1. elemental silicon (Si), B–Si defect pair (B_Si–Si_i), charge 0, spin 1/2, about Cs symmetry, nucleus: Si with 4 Si at 2.32 to 2.38 Å, 4.58 Å from the atom with the most spin: HSE06 (remark: this charge is never the stable one) Voronoi spin population of the atom 0.034 electrons, p-orbital spin population in the atom's PAW sphere 0.007 electrons, d contribution to the site's PAW-sphere spin magnetisation 0.003 electrons